Computed values

linear response in PBEsol run on tetragonal TiTc3 in P4/mmm, #123 finished: electron-phonon coupling λ = 0.84
linear response in PBEsol run on Lu2Au3Hg in P4mm finished: electron-phonon coupling λ = 0.22
linear response in PBEsol run on RuB in P-6m2 finished: electron-phonon coupling λ = 0.22
linear response in r2SCAN run on orthorhombic Ti3ON2 in Immm, #71 finished: electron-phonon coupling λ = 1.04
linear response in r2SCAN run on rhombohedral Sc4Se3S in R-3m, #166 finished: electron-phonon coupling λ = 0.63
linear response in PBEsol run on KCu2S2 in I4/mmm finished: electron-phonon coupling λ = 0.25
linear response in PBEsol run on cubic YThRh6H2 in Fm-3m, #225 finished: electron-phonon coupling λ = 0.38
linear response in PBEsol run on tetragonal Zr2Ta5In in P4/mmm, #123 finished: electron-phonon coupling λ = 1.01
linear response in PBEsol run on Hf3NbC4 in Pm-3m finished: electron-phonon coupling λ = 0.39
linear response in PBEsol run on cubic LiAu3 in Pm-3m, #221 finished: electron-phonon coupling λ = 0.24
linear response in PBEsol run on ThPt in Cmcm finished: electron-phonon coupling λ = 0.36
linear response in PBEsol run on MgZn2-type YbCd2 finished: electron-phonon coupling λ = 0.21